DFT (r2SCAN) gives Al5AsSb4 (I-4) (1 GPa) a volume of 27.6 Å³/atom.
MACE-MPA-0 (machine-learned potential) gives BaRuP (P4/nmm) a volume of 27.0 Å³/atom.
PET-OMat-S (machine-learned potential) predicts that Hg2Pb5S4Se3 (R3m) has a volume of 26.9 Å³/atom.
r2SCAN+SOC predicts that NbZr5C6 (P-3m1) has a volume of 12.7 Å³/atom.